DFT results

## zinc-blende GeSi, palladium incorporated on the silicon sublattice, ordered compound, not a random alloy, M_tot(q = +1) = 1 μB, M_tot(q = 0) = 0 μB
r2SCAN + one-dimensional multiphonon theory with HSE06 coupling results
remark: the same atoms are lower as another defect; the spin is unsure; from an extrapolated curve; near or past the s-wave limit, so it only shows fast capture; such values missed their lab check badly, and real capture can be far faster
direct multiphonon capture cross-section at 300 K (hole capture at charge 0): 1e-13 cm²

## slab model of the monoclinic HfO2 (100) surface (P21/c, free-standing, 6 cation layers), biaxial strain ε = +3%, bare surfaces
LDA on r2SCAN+rVV10 geometries results
remark: not checked against measurements
surface energy (mean of both faces, relative to the equally strained crystal): 1.90 J/m²
energy relative to the bulk monoclinic (P21/c) phase without strain: 681.7 meV per cation
energy of the equally strained crystal that it was cut from relative to the bulk monoclinic (P21/c) phase without strain: 110.8 meV per cation
magnitude of the difference between its faces' vacuum levels: 0.00 eV

## cubic O3Y2 in Ia-3, boron incorporated on the yttrium sublattice, Wyckoff 8a site with 6 O neighbours, mean distance 2.28 Å, under the most favourable growth conditions, Δμ_B = -5.54 eV and Δμ_Y = -8.04 eV relative to the elemental phases
r2SCAN with HSE06 band edges + a polaron self-interaction correction results
remark: not checked against measurements
formation energy with Fermi level at valence band top (charge +1): 1.69 eV

## CH3CH(CH3)OH* → CH3CH(CH3)O* + H* on Ir(111)
harmonic transition-state theory on r2SCAN+rVV10//rev-vdW-DF2 results
remark: the same calculation in rev-vdW-DF2 missed its lab check on barriers
log10 of the forward rate constant in s⁻¹ (200 °C): 6.6
log10 of the forward rate constant in s⁻¹ (300 °C): 7.6
log10 of the forward rate constant in s⁻¹ (400 °C): 8.3
log10 of the backward rate constant in s⁻¹ (300 °C, per site at unit coverages): 6.4
log10 of the reaction probability per collision from the gas (300 °C): -0.3

## sublimation 1/2 Cu2(C10H19N2)2(s) → CuC10H19N2(g) (C10H19N2 has SMILES CC(C)(C)N=C1CCC(C)(C)[N-]1), molecular solid, space group: P21/c, formula units per primitive cell: 2
rev-vdW-DF2 results
remark: this method missed its lab check on differences between like compounds; this functional's sublimation energies depend on the pseudopotentials
static sublimation energy (no vibrations): 309.2 kJ/mol
sublimation enthalpy at 298 K: 302.5 kJ/mol

## α-cristobalite SiO2(101) slab with single (Q3) silanols at a coverage of 4.9 nm⁻², C atom (in C9H23Al2O2; bonded to 3 H and Al; one of 3 alike) of the adsorbed product of the step O-SiMe3* + [AlMe2(OiPr)]2 → O-Al2Me3(OiPr)2* + SiMe4 (earlier: SiMe3(NMe2) binds at O-H and loses NMe2 as HNMe2), areal coverage of 0.61 per square nanometer
r2SCAN on r2SCAN+rVV10 geometries results
remark: the product may have lower forms
Bader charge of C (ground state): -0.72 e
Bader charge of C (with the core hole, counting its charge): -1.38 e
adsorbate's gain of Bader electrons with the core hole (which overstates the charge transfer): 0.06
range of the initial-state C 1s shifts over the like atoms (highest less lowest): 0.35 eV

## amorphous In-Ga-Zn oxide (In:Ga:Zn = 1:1:2), O atom (of a hydroxyl; neighbours Ga at 1.85 Å (which has 4 O), In at 2.16 Å (5 O); H at 0.990 Å; 0.99 Å from the defect) at interstitial H (charge +1; as a hydroxyl; nearest metals Ga at 2.4 Å, Ga at 2.6 Å, In at 2.8 Å, Zn at 3.1 Å and In at 3.3 Å)
HSE06 on r2SCAN geometries results
remark: such values missed their lab check; a learned potential made the glass
quadrupole coupling C_Q of ¹⁷O: 7.83 MHz
field-gradient asymmetry η: 0.54

## solid Ni(C4H10O2PS2)2 (C4H10O2PS2 has SMILES CCOP(=S)([S-])OCC), molecular solid, space group: P21/c, formula units per primitive cell: 2
rev-vdW-DF2 results
remark: this method missed its lab check on differences between like compounds; probably too high, as the crystal has no thermal expansion or disorder; a very soft mode may overstate the entropy and pressure
sublimation entropy at 298 K and 1 bar: 295 J/(mol K)